Computed values

formula & space group & method & remark & result \\
\hline
Ge5C3 & P-43m & r²SCAN & without LO-TO splitting & highest phonon wavenumber at q = 0 (without LO–TO splitting) 616 1/cm \\
Al2AsSb & P-4m2 & revPBE & - & average electron effective mass 0.11 m0 \\